1. Sr2CaSb2 in P-3m1: r²SCAN+rVV10 hole eff. mass (ab plane) 1.1 m₀, m<sub>h</sub>* (∥ c) 0.15 m₀